Relaxed structures from a DFT study of these cases:
- a Si dangling bond (backed by two Si and one O) with added F near the interface of Al-doped HfO2/SiO2 on Si(001)
- a Si dangling bond (backed by two Si and one O) near the interface of Al-doped HfO2/SiO2 on Si(001)

They can include metastable forms and reference structures, such as a clean host or a free molecule. Learned potentials proposed many of the starting structures, and made any amorphous part.

A periodic cell (Al4FH3Hf30O130Si122), relaxed in r2SCAN:
290
Lattice="10.8885 0 0 0 10.8885 0 1.0586 -0.7859 38.2747" pbc="T T T"
O 0.181 5.343 -0.002
O 2.987 2.791 0.137
Si 9.404 9.194 0.278
Si 1.97 1.544 0.391
Si 9.97 4.245 0.507
Si 1.228 6.499 0.521
Si 7.254 6.922 0.538
Si 6.465 0.764 0.552
Si 4.113 3.844 0.649
Si 4.821 9.928 0.63
Si 0.245 2.587 1.672
Si 0.108 8.13 1.732
Si 8.323 10.771 1.688
Si 5.65 2.577 1.843
Si 2.883 5.423 1.828
Si 8.404 5.368 1.839
Si 5.695 8.12 1.82
Si 3.002 10.839 1.776
Si 9.726 1.258 3.03
Si 1.551 3.974 3.141
Si 7.028 3.98 3.135
Si 4.284 6.771 3.139
Si 1.563 9.461 3.052
Si 4.271 1.289 3.246
Si 9.724 6.761 3.198
Si 7.066 9.426 3.204
Si 0.207 -0.074 4.432
Si 5.668 -0.092 4.534
Si 8.405 2.625 4.464
Si 0.209 5.359 4.499
Si 5.653 5.369 4.471
Si 2.911 8.121 4.478
Si 2.905 2.66 4.55
Si 8.381 8.081 4.58
Si 1.579 6.728 5.842
Si 1.54 1.274 5.863
Si 7.036 1.29 5.852
Si 4.301 4.024 5.855
Si 9.732 4 5.858
Si 6.994 6.71 5.888
Si 4.277 9.449 5.876
Si 9.768 9.464 5.854
Si 2.917 -0.073 7.232
Si 8.394 -0.072 7.2
Si 0.199 2.644 7.228
Si 5.66 2.652 7.203
Si 2.948 5.383 7.205
Si 8.37 5.351 7.236
Si 0.216 8.083 7.206
Si 5.633 8.082 7.237
Si 4.301 1.297 8.58
Si 9.727 1.274 8.582
Si 1.592 4.017 8.559
Si 7.003 3.995 8.592
Si 4.28 6.72 8.6
Si 9.74 6.737 8.588
Si 1.553 9.436 8.58
Si 7.024 9.467 8.56
Si 5.679 -0.061 9.939
Si 11.071 -0.101 9.938
Si 8.357 2.616 9.933
Si 2.935 2.658 9.94
Si 5.648 5.361 9.95
Si 11.138 5.378 9.927
Si 2.912 8.087 9.936
Si 8.367 8.115 9.938
Si 9.763 3.976 11.215
Si 4.292 9.451 11.25
Si 1.564 1.257 11.259
Si 4.299 4.003 11.326
Si 1.581 6.745 11.34
Si 6.994 6.76 11.285
Si 9.7 9.468 11.349
Si 7.03 1.278 11.359
Si 8.436 5.378 12.516
Si 2.958 -0.075 12.603
Si 11.061 2.583 12.597
Si 5.666 2.651 12.703
Si 2.973 5.391 12.693
Si 5.591 8.107 12.659
Si 11.083 8.114 12.687
Si 8.349 -0.085 12.785
Si 1.556 3.965 13.88
Si 7.071 4.106 13.919
Si 4.294 1.258 14.031
Si 9.707 6.717 13.982
Si 1.604 9.473 13.996
Si 9.741 1.294 14.129
Si 4.309 6.731 14.139
Si 6.91 9.435 14.104
Si 10.905 5.098 15.195
Si 6.25 5.877 15.224
Si 7.899 7.614 15.176
Si 0.597 0.218 15.341
Si 2.74 2.497 15.251
Si 8.597 3.013 15.298
Si 3.046 8.276 15.423
Si 5.262 10.523 15.46
O 1.642 1.392 15.787
O 9.772 4.061 15.753
O 4.158 9.384 15.889
H 3.348 3.166 16.427
O 0.849 5.584 16.5
H 8.249 7.934 16.579
O 7.822 2.644 16.69
O 6.182 5.382 16.789
O 2.312 7.722 16.787
O 11.167 10.384 16.777
O 5.677 0.302 16.881
Si 1.219 6.767 17.52
O 9.746 1.388 17.845
O 10.741 7.553 17.876
Si 8.338 2.114 18.128
Si 10.538 0.028 18.158
O 4.082 5.094 18.239
Si 5.623 5.568 18.279
Si 6.005 0.135 18.463
O 7.255 1.118 18.74
O 6.477 9.512 18.747
O 9.545 9.762 18.689
O 5.709 7.088 18.795
O 1.781 6.106 18.886
O 8.268 7.56 18.976
Si 9.756 8.182 18.986
O 8.58 3.26 19.242
O 6.405 4.644 19.332
O 0.715 0.337 19.354
Si 3 5.187 19.426
Si 6.793 8.098 19.436
O 4.814 0.565 19.469
O 2.527 3.664 19.803
Si 7.609 4.091 20.228
O 10.425 8.02 20.445
O 8.548 5.293 20.818
O 3.647 5.862 20.75
Si 11.181 0.686 20.881
O 9.554 0.936 20.916
O 6.729 8.147 21.048
O 6.872 0.148 21.309
O 0.977 2.077 21.342
Si 2.288 3.038 21.275
Hf 4.908 0.688 21.447
O 6.934 3.234 21.447
Si 8.339 0.438 21.835
O 3.527 2.193 21.898
O 0.652 10.341 21.87
O 2.017 4.318 22.25
O 1.901 7.854 22.197
O 3.888 10.13 22.192
Si 9.091 5.687 22.279
Hf 10.861 8.52 22.261
Hf 2.997 6.295 22.544
Al 7.589 8.492 22.478
O 8.85 9.845 22.5
O 10.643 5.498 22.625
O 8.916 7.299 22.668
O 8.172 1.35 23.189
O 8.154 4.794 23.289
O 5.449 1.437 23.382
Hf 6.841 2.951 23.426
O 4.207 7.55 23.505
Al 0.842 4.444 23.636
Hf 2.899 9.3 23.634
O 6.937 8.949 24.057
O 0.785 8.746 24.25
O 5.091 3.773 24.342
O 1.954 5.72 24.327
Hf 3.786 2.055 24.451
O 1.955 3.062 24.539
O 2.621 0.301 24.579
O 10.27 0.535 24.65
O 10.363 3.768 24.633
Hf 8.47 -0.286 24.662
Hf 8.746 5.083 25.266
O 6.923 6.16 25.282
Hf 5.573 7.89 25.251
Hf 11.186 2.043 25.413
O 7.518 3.402 25.382
O 3.968 9.241 25.414
O 10.199 6.317 25.772
O 7.536 0.837 25.859
O 4.335 6.311 25.93
Hf 10.981 8.194 26.048
O 9.232 9.297 26.017
Hf 5.687 4.702 26.142
Hf 2.506 5.321 26.201
O 4.308 1.424 26.309
Hf 2.968 -0.202 26.669
O 1.546 1.432 26.85
O 3.861 3.966 26.864
O 1.5 6.857 27.039
O 6.33 8.506 27.031
O 1.418 9.36 27.123
Hf 8.05 2.23 27.186
O 10.054 2.242 27.157
O 0.972 4.31 27.164
O 8.664 4.65 27.345
O 6.245 3.223 27.577
O 6.121 5.845 27.896
O 9.929 7.671 27.867
Hf 10.388 5.671 28.009
Hf 8.642 9.261 28.025
O 3.834 9.068 28.206
O 7.919 0.359 28.328
Hf 4.387 2.416 28.282
O 3.125 0.746 28.539
Hf 0.934 2.615 28.481
Hf 5.595 7.666 28.725
Hf 2.031 8.014 28.686
O 3.582 6.596 28.991
O 10.169 9.979 29.049
O 2.729 3.334 29.168
Hf 7.078 4.698 29.2
O 7.952 2.818 29.422
O 7.598 8.252 29.365
O 5.415 0.937 29.474
O 10.793 4.089 29.474
O 11.634 6.595 29.61
O 5.19 3.885 29.811
O 8.892 5.763 29.772
Hf 3.883 -0.542 29.899
Hf 7.387 1.069 30.081
O 1.868 9.503 30.121
Hf 3.566 5.006 30.206
O 11.687 1.514 30.267
O 6.428 6.308 30.45
O 5.032 8.677 30.471
Hf 10.923 -0.411 30.735
Al 8.06 7.091 30.752
Hf 10.905 5.353 31.045
O 8.899 0.196 31.133
O 1.944 4.847 31.451
O 3.803 -0.053 31.789
O 6.543 0.315 31.83
O 4.016 6.146 31.79
Al 1.193 2.208 31.886
O 9.45 6.625 32.043
O 7.464 8.257 32.01
O 10.08 9.175 32.223
O 10.852 3.474 32.347
Hf 5.409 7.626 32.259
O 0.915 7.075 32.524
O 11.442 0.669 32.615
O 2.729 2.479 32.633
Si 5.129 0.018 32.67
Hf 7.961 10.033 32.747
Si 10.363 7.712 32.897
O 7.253 3.454 33.132
Hf 2.534 6.025 33.24
O 6.253 6.062 33.208
O 5.639 9.483 33.248
O 3.505 8.001 33.354
O 5.092 1.395 33.491
O 4.658 3.937 33.514
O 9.14 1.424 33.597
Si 3.914 2.497 33.709
Si 6.163 4.564 33.738
Si 10.674 0.95 34.025
Si 10.93 3.731 34.02
Si 8.274 2.732 34.2
O 1.038 4.937 34.202
O 9.394 3.868 34.547
O 10.09 7.99 34.491
O 11.399 2.268 34.627
O 7.595 -0.459 34.674
O 3.461 -0.437 34.662
Si 3.193 8.859 34.709
O 10.66 -0.341 34.974
O 3.467 5.858 34.99
O 1.611 8.626 34.98
O 3.485 2.124 35.244
O 6.577 4.589 35.287
O 7.463 2.064 35.417
Si 11.002 9.012 35.426
Si 7.059 0.536 35.836
Si 3.862 0.645 35.839
O 4.025 8.219 35.936
O 5.451 0.474 36.147
Si 3.89 6.639 36.318
Si 6.357 4.954 36.819
O 5.287 6.151 36.959
O 10.847 8.901 37.021
O 2.895 0.249 37.096
O 7.831 0.232 37.227
F 10.328 2.869 37.47
O 7.743 5.432 37.463
O 2.775 6.505 37.469
H 5.606 8.826 37.487
O 5.843 3.629 37.563
O 9.379 7.232 38.251

A periodic cell (Al4FH3Hf30O130Si122), relaxed in r2SCAN:
290
Lattice="10.8885 0 0 0 10.8885 0 1.0586 -0.7859 38.2747" pbc="T T T"
O 0.178 5.343 0.001
O 2.986 2.792 0.14
Si 9.406 9.193 0.283
Si 1.971 1.543 0.394
Si 9.968 4.244 0.509
Si 1.227 6.497 0.523
Si 7.254 6.922 0.541
Si 6.467 0.763 0.556
Si 4.822 9.927 0.634
Si 4.113 3.843 0.654
Si 0.244 2.586 1.674
Si 0.108 8.128 1.737
Si 8.323 10.769 1.692
Si 5.649 2.575 1.847
Si 2.882 5.422 1.831
Si 8.402 5.366 1.842
Si 5.694 8.118 1.823
Si 3.003 10.839 1.779
Si 9.725 1.258 3.033
Si 1.549 3.974 3.144
Si 7.025 3.979 3.139
Si 4.283 6.771 3.142
Si 1.562 9.461 3.056
Si 9.722 6.76 3.202
Si 7.065 9.426 3.208
Si 4.269 1.289 3.25
Si 0.205 -0.074 4.436
Si 5.666 -0.092 4.537
Si 8.403 2.625 4.468
Si 0.207 5.359 4.502
Si 5.65 5.369 4.475
Si 2.909 8.121 4.481
Si 2.903 2.66 4.554
Si 8.38 8.08 4.583
Si 1.577 6.728 5.845
Si 1.538 1.274 5.866
Si 7.034 1.29 5.856
Si 4.298 4.025 5.859
Si 9.73 3.999 5.862
Si 6.992 6.71 5.892
Si 4.275 9.449 5.88
Si 9.765 9.464 5.858
Si 2.914 -0.073 7.236
Si 8.391 -0.072 7.204
Si 11.085 2.644 7.232
Si 5.658 2.653 7.207
Si 2.945 5.383 7.209
Si 8.368 5.351 7.24
Si 0.213 8.083 7.21
Si 5.631 8.081 7.241
Si 4.298 1.298 8.584
Si 9.724 1.275 8.586
Si 1.589 4.017 8.563
Si 7 3.995 8.595
Si 4.277 6.721 8.604
Si 9.737 6.737 8.591
Si 1.55 9.437 8.584
Si 7.02 9.468 8.564
Si 5.675 -0.06 9.943
Si 11.067 -0.101 9.942
Si 8.354 2.616 9.937
Si 2.931 2.659 9.944
Si 11.134 5.379 9.931
Si 2.909 8.088 9.94
Si 8.363 8.115 9.942
Si 5.644 5.361 9.954
Si 9.758 3.977 11.219
Si 1.56 1.258 11.262
Si 4.295 4.004 11.331
Si 1.577 6.746 11.344
Si 6.989 6.761 11.289
Si 4.288 9.452 11.254
Si 7.026 1.279 11.363
Si 9.696 9.469 11.353
Si 8.431 5.379 12.52
Si 2.954 -0.074 12.607
Si 11.056 2.584 12.6
Si 5.662 2.652 12.706
Si 2.969 5.393 12.697
Si 5.586 8.109 12.663
Si 11.078 8.115 12.691
Si 8.345 -0.084 12.79
Si 1.551 3.967 13.884
Si 7.066 4.107 13.924
Si 4.289 1.26 14.034
Si 9.701 6.718 13.986
Si 1.599 9.475 14
Si 9.737 1.296 14.132
Si 4.303 6.734 14.143
Si 6.905 9.437 14.109
Si 10.899 5.1 15.198
Si 6.243 5.878 15.228
Si 7.892 7.614 15.18
Si 0.593 0.222 15.345
Si 2.736 2.5 15.254
Si 8.592 3.014 15.302
Si 3.04 8.279 15.428
Si 5.256 10.525 15.464
O 1.639 1.395 15.791
O 9.766 4.062 15.757
O 4.152 9.386 15.895
H 3.345 3.169 16.429
O 0.842 5.588 16.502
H 8.242 7.934 16.583
O 7.818 2.644 16.694
O 6.171 5.384 16.793
O 2.304 7.727 16.792
O 11.164 10.389 16.782
O 5.67 0.308 16.885
Si 1.208 6.772 17.522
O 9.747 1.396 17.852
O 10.729 7.558 17.876
Si 8.335 2.117 18.132
Si 10.533 0.033 18.163
O 4.067 5.097 18.239
Si 5.609 5.567 18.282
Si 5.998 0.141 18.467
O 7.257 1.114 18.742
O 9.535 9.769 18.688
O 5.698 7.086 18.802
O 6.458 9.514 18.75
O 1.768 6.111 18.89
O 8.256 7.568 18.976
Si 9.743 8.188 18.984
O 8.57 3.264 19.246
O 6.386 4.636 19.334
O 0.709 0.336 19.361
Si 2.986 5.189 19.427
Si 6.78 8.101 19.44
O 4.812 0.58 19.474
O 2.509 3.668 19.808
Si 7.593 4.092 20.23
O 10.411 8.027 20.444
O 8.524 5.302 20.817
O 3.636 5.862 20.75
Si 11.176 0.685 20.888
O 9.548 0.936 20.92
O 6.717 8.153 21.052
O 6.867 0.151 21.316
Si 2.28 3.042 21.281
O 0.974 2.075 21.353
Hf 4.904 0.702 21.452
O 6.925 3.233 21.45
Si 8.333 0.441 21.84
O 3.524 2.206 21.903
O 0.644 10.341 21.878
O 1.896 7.869 22.188
O 3.876 10.147 22.19
O 2.006 4.318 22.261
Si 9.073 5.698 22.275
Hf 10.851 8.517 22.262
Hf 2.991 6.312 22.542
Al 7.573 8.503 22.484
O 8.843 9.849 22.508
O 10.631 5.524 22.608
O 8.897 7.306 22.67
O 8.17 1.352 23.195
O 8.151 4.797 23.291
O 5.445 1.443 23.391
Hf 6.841 2.952 23.431
O 4.198 7.567 23.497
Al 0.825 4.482 23.628
Hf 2.886 9.316 23.631
O 6.926 8.951 24.065
O 0.778 8.753 24.247
O 5.098 3.777 24.35
O 1.928 5.764 24.308
Hf 3.793 2.065 24.472
O 2.611 0.325 24.581
O 1.991 3.137 24.615
O 10.367 3.778 24.619
Hf 8.487 -0.283 24.669
O 10.275 0.561 24.66
Hf 5.558 7.892 25.25
Hf 8.735 5.087 25.27
O 6.921 6.161 25.287
Hf 11.194 2.068 25.428
O 7.526 3.398 25.385
O 3.956 9.251 25.409
O 10.199 6.308 25.775
O 7.539 0.83 25.863
O 4.321 6.294 25.91
Hf 10.995 8.177 26.046
O 9.247 9.293 26.018
Hf 5.683 4.707 26.15
Hf 2.49 5.271 26.166
O 4.315 1.418 26.319
Hf 2.964 -0.2 26.675
O 1.545 1.427 26.861
O 3.865 3.96 26.876
O 1.515 6.828 27.032
O 6.314 8.5 27.027
O 1.425 9.345 27.121
Hf 8.05 2.225 27.188
O 10.054 2.243 27.159
O 0.963 4.292 27.166
O 8.661 4.651 27.351
O 6.249 3.22 27.58
O 6.12 5.844 27.9
O 9.951 7.667 27.87
Hf 10.393 5.661 28.012
Hf 8.663 9.26 28.029
O 3.836 9.066 28.208
O 7.928 0.353 28.331
Hf 4.394 2.413 28.294
O 3.125 0.745 28.547
Hf 0.942 2.605 28.496
Hf 5.599 7.667 28.727
Hf 2.038 7.998 28.678
O 3.595 6.601 29.004
O 10.184 9.981 29.051
O 2.731 3.331 29.177
Hf 7.084 4.696 29.2
O 7.954 2.814 29.425
O 7.61 8.248 29.36
O 5.42 0.931 29.477
O 10.797 4.08 29.481
O 11.645 6.582 29.61
O 5.194 3.883 29.814
O 8.9 5.76 29.773
Hf 3.882 -0.55 29.902
Hf 7.393 1.062 30.083
O 1.872 9.489 30.122
Hf 3.571 5.006 30.21
O 11.695 1.505 30.278
O 6.436 6.306 30.452
O 5.041 8.678 30.475
Hf 10.933 -0.42 30.743
Al 8.067 7.089 30.751
Hf 10.913 5.347 31.05
O 8.906 0.188 31.135
O 1.952 4.844 31.458
O 3.808 -0.056 31.793
O 6.549 0.314 31.834
O 4.024 6.143 31.795
Al 1.199 2.201 31.896
O 9.456 6.62 32.045
O 7.471 8.254 32.009
O 10.086 9.169 32.228
Hf 5.417 7.624 32.261
O 10.858 3.468 32.352
O 0.921 7.071 32.528
O 11.448 0.661 32.624
O 2.735 2.475 32.639
Si 5.135 0.015 32.672
Hf 7.966 10.03 32.751
Si 10.368 7.706 32.902
O 7.258 3.452 33.136
Hf 2.54 6.021 33.244
O 6.26 6.06 33.212
O 5.647 9.48 33.25
O 3.51 7.998 33.358
O 5.098 1.391 33.495
O 4.664 3.935 33.517
O 9.144 1.421 33.599
Si 3.92 2.494 33.714
Si 6.168 4.562 33.742
Si 10.677 0.945 34.032
Si 10.935 3.727 34.025
Si 8.278 2.729 34.203
O 1.043 4.933 34.206
O 9.399 3.865 34.55
O 10.095 7.983 34.496
O 11.403 2.264 34.631
O 7.601 -0.462 34.678
O 3.467 -0.44 34.666
Si 3.197 8.857 34.712
O 10.66 -0.346 34.98
O 3.47 5.855 34.996
O 1.615 8.626 34.983
O 3.491 2.122 35.249
O 6.577 4.586 35.292
O 7.468 2.062 35.42
Si 11.006 9.007 35.43
Si 7.065 0.534 35.84
Si 3.868 0.642 35.843
O 4.028 8.216 35.94
O 5.456 0.471 36.151
Si 3.892 6.637 36.323
Si 6.359 4.952 36.824
O 5.288 6.148 36.965
O 10.851 8.897 37.025
O 2.9 0.246 37.099
O 7.836 0.232 37.232
F 10.328 2.868 37.471
O 7.746 5.433 37.464
O 2.776 6.504 37.473
H 5.607 8.825 37.491
O 5.848 3.627 37.569
O 9.38 7.232 38.255

A periodic cell (Al4FH3Hf30O130Si122), relaxed in HSE06:
290
Lattice="10.8885 0 0 0 10.8885 0 1.0586 -0.7859 38.2747" pbc="T T T"
O 0.188 5.342 0.035
O 8.327 8.024 0.004
O 2.994 2.803 0.162
Si 9.417 9.19 0.294
Si 1.99 1.55 0.412
Si 9.98 4.245 0.541
Si 6.477 0.759 0.579
Si 1.239 6.491 0.55
Si 7.264 6.929 0.564
Si 4.124 3.846 0.677
Si 4.829 9.931 0.666
Si 0.26 2.588 1.694
Si 0.119 8.132 1.748
Si 8.337 10.77 1.704
Si 5.705 8.123 1.845
Si 3.014 10.85 1.804
Si 5.66 2.577 1.863
Si 2.893 5.422 1.856
Si 8.412 5.374 1.863
Si 9.733 1.265 3.042
Si 1.567 9.471 3.065
Si 1.557 3.978 3.161
Si 7.031 3.987 3.15
Si 4.289 6.78 3.157
Si 9.731 6.772 3.214
Si 7.076 9.434 3.219
Si 4.28 1.299 3.267
Si 0.21 -0.064 4.442
Si 5.676 -0.083 4.543
Si 8.411 2.635 4.471
Si 0.214 5.369 4.509
Si 5.657 5.378 4.482
Si 2.914 8.134 4.485
Si 2.912 2.67 4.565
Si 8.387 8.09 4.592
Si 1.581 6.744 5.845
Si 1.542 1.286 5.868
Si 7.039 1.304 5.855
Si 4.302 4.039 5.863
Si 9.734 4.013 5.861
Si 6.996 6.722 5.893
Si 4.279 9.463 5.879
Si 9.77 9.478 5.86
Si 2.919 -0.059 7.231
Si 8.395 -0.056 7.199
Si 0.2 2.659 7.227
Si 5.663 2.667 7.202
Si 2.948 5.402 7.203
Si 8.371 5.365 7.235
Si 0.217 8.098 7.205
Si 5.633 8.096 7.235
Si 4.299 1.316 8.572
Si 9.726 1.293 8.576
Si 1.588 4.039 8.55
Si 7.002 4.011 8.586
Si 4.277 6.739 8.595
Si 9.738 6.755 8.58
Si 1.551 9.455 8.574
Si 7.019 9.487 8.552
Si 11.07 -0.079 9.927
Si 5.676 -0.039 9.927
Si 8.355 2.634 9.923
Si 2.931 2.682 9.922
Si 5.644 5.379 9.936
Si 11.132 5.399 9.917
Si 2.908 8.107 9.925
Si 8.363 8.136 9.921
Si 1.557 1.291 11.238
Si 9.755 3.999 11.202
Si 4.284 9.477 11.229
Si 7.026 1.301 11.345
Si 4.293 4.024 11.308
Si 1.572 6.769 11.323
Si 6.988 6.782 11.26
Si 9.692 9.492 11.328
Si 8.421 5.402 12.494
Si 2.952 -0.037 12.571
Si 11.055 2.614 12.582
Si 5.587 8.131 12.623
Si 5.661 2.677 12.682
Si 2.964 5.412 12.666
Si 11.068 8.139 12.662
Si 8.347 -0.062 12.764
Si 1.55 3.997 13.867
Si 7.055 4.138 13.901
Si 1.581 9.524 13.948
Si 4.29 1.285 14.004
Si 9.691 6.738 13.953
Si 9.73 1.327 14.106
Si 4.3 6.762 14.09
Si 6.905 9.453 14.065
Si 7.88 7.63 15.142
Si 2.739 2.524 15.225
Si 10.886 5.128 15.174
Si 6.221 5.907 15.202
Si 0.583 0.259 15.322
Si 8.581 3.043 15.274
Si 3.03 8.323 15.336
Si 5.261 10.539 15.415
O 1.639 1.424 15.749
O 9.76 4.084 15.721
O 4.149 9.407 15.817
H 3.348 3.186 16.403
O 0.809 5.639 16.482
H 8.232 7.954 16.541
O 7.791 2.682 16.657
O 2.259 7.792 16.677
O 5.683 0.281 16.845
O 6.117 5.432 16.768
O 11.149 10.449 16.766
Si 1.177 6.867 17.445
O 9.69 1.424 17.814
O 10.698 7.642 17.802
Si 10.5 0.084 18.14
Si 8.282 2.144 18.099
O 4.029 5.146 18.23
Si 5.577 5.591 18.269
Si 5.991 0.111 18.43
O 7.196 1.152 18.704
O 6.52 9.508 18.707
O 9.518 9.812 18.669
O 1.772 6.305 18.829
O 5.709 7.095 18.815
O 8.276 7.576 18.965
Si 9.744 8.235 18.953
O 8.527 3.281 19.219
O 0.651 0.416 19.347
O 6.346 4.635 19.303
O 4.785 0.462 19.428
Si 2.909 5.304 19.374
Si 6.803 8.108 19.429
O 2.259 3.849 19.705
Si 7.554 4.104 20.205
O 10.433 8.079 20.402
O 3.568 5.917 20.718
O 8.476 5.314 20.799
Si 11.126 0.758 20.876
O 9.498 0.981 20.952
O 6.742 8.177 21.04
Si 2.237 3.104 21.137
O 6.819 0.21 21.316
O 0.929 2.145 21.335
Hf 4.829 0.721 21.399
O 3.55 2.254 21.435
O 6.906 3.253 21.437
Si 8.28 0.458 21.852
O 0.607 10.409 21.853
Si 9.073 5.682 22.242
O 1.878 7.906 22.192
Hf 10.858 8.582 22.217
O 3.817 10.182 22.209
O 2.071 4.285 22.266
O 10.625 5.435 22.523
Hf 2.956 6.328 22.522
Al 7.587 8.477 22.486
O 8.808 9.863 22.51
O 8.94 7.299 22.636
O 8.101 1.33 23.23
O 8.15 4.807 23.282
O 5.277 1.544 23.394
Hf 6.785 2.954 23.399
O 4.166 7.559 23.505
Al 0.82 4.451 23.569
Hf 2.883 9.344 23.659
O 6.926 8.882 24.071
O 0.762 8.781 24.239
O 5.134 3.83 24.338
O 1.868 5.77 24.276
O 10.381 3.759 24.599
Hf 8.52 -0.291 24.679
O 2.683 0.363 24.671
O 10.28 0.587 24.675
O 2.007 3.187 24.674
Hf 3.843 2.147 24.782
Hf 5.535 7.844 25.238
Hf 8.73 5.038 25.253
O 6.917 6.121 25.301
O 7.517 3.365 25.378
O 3.939 9.203 25.431
Hf 11.209 2.08 25.462
O 10.17 6.271 25.795
O 7.578 0.797 25.895
O 4.289 6.198 25.922
Hf 11.013 8.12 26.027
O 9.277 9.269 26.032
Hf 2.465 5.154 26.081
Hf 5.7 4.685 26.155
O 4.449 1.24 26.476
O 3.854 3.709 26.629
Hf 2.982 -0.261 26.724
O 1.611 1.436 26.861
O 1.524 6.744 27.014
O 6.252 8.435 27.018
O 1.432 9.282 27.12
Hf 8.065 2.205 27.202
O 10.079 2.192 27.188
O 0.952 4.23 27.151
O 8.662 4.598 27.354
O 6.25 3.196 27.594
O 6.097 5.801 27.919
O 10.015 7.652 27.882
Hf 10.408 5.621 28.005
Hf 8.728 9.246 28.046
O 3.819 9.042 28.233
Hf 4.429 2.336 28.341
O 7.94 0.32 28.354
Hf 0.982 2.568 28.515
O 3.09 0.721 28.621
Hf 5.603 7.636 28.737
Hf 2.026 7.936 28.662
O 3.605 6.573 29.028
O 2.775 3.355 29.117
O 10.216 9.983 29.074
Hf 7.095 4.661 29.203
O 7.636 8.214 29.336
O 7.947 2.775 29.438
O 5.418 0.889 29.51
O 10.825 4.049 29.482
O 11.654 6.533 29.607
O 5.21 3.846 29.832
O 8.912 5.725 29.771
Hf 3.848 -0.607 29.939
Hf 7.4 1.02 30.101
O 1.867 9.431 30.139
Hf 3.597 4.983 30.232
O 0.838 1.491 30.314
O 6.453 6.28 30.452
O 5.051 8.644 30.487
Al 8.082 7.063 30.739
Hf 10.952 -0.44 30.775
Hf 10.929 5.315 31.051
O 8.913 0.154 31.162
O 1.971 4.82 31.463
O 3.82 -0.11 31.829
O 6.559 0.277 31.849
O 4.041 6.113 31.822
Al 1.22 2.181 31.933
O 9.477 6.6 32.035
O 7.489 8.221 32.003
O 10.104 9.142 32.241
Hf 5.44 7.588 32.27
O 10.882 3.449 32.375
O 0.931 7.035 32.537
O 11.464 0.641 32.648
Si 5.151 -0.025 32.693
O 2.767 2.454 32.651
Hf 7.97 9.991 32.767
Si 10.383 7.678 32.905
O 7.289 3.432 33.169
O 6.279 6.025 33.224
Hf 2.554 6.001 33.262
O 5.683 9.443 33.261
O 3.532 7.971 33.381
O 5.115 1.354 33.507
O 9.17 1.411 33.628
O 4.699 3.897 33.551
Si 3.948 2.462 33.73
Si 6.197 4.536 33.771
Si 10.959 3.704 34.046
Si 10.694 0.926 34.055
Si 8.307 2.712 34.236
O 1.067 4.907 34.222
O 10.115 7.961 34.499
O 11.431 2.241 34.645
O 9.429 3.844 34.578
O 3.5 -0.472 34.692
O 7.618 -0.477 34.693
Si 3.214 8.829 34.733
O 10.676 -0.369 34.993
O 3.475 5.838 35.014
O 1.63 8.611 34.989
O 3.51 2.087 35.257
O 6.612 4.572 35.318
O 7.498 2.04 35.447
Si 11.021 8.985 35.439
Si 7.087 0.514 35.859
Si 3.894 0.618 35.861
O 4.033 8.191 35.965
O 5.48 0.457 36.165
Si 3.9 6.613 36.341
Si 6.379 4.947 36.844
O 5.303 6.136 36.968
O 10.866 8.875 37.031
O 2.929 0.241 37.122
O 7.845 0.21 37.254
F 10.34 2.864 37.508
O 7.755 5.44 37.49
O 2.795 6.478 37.495
H 5.6 8.825 37.528
O 5.866 3.634 37.601
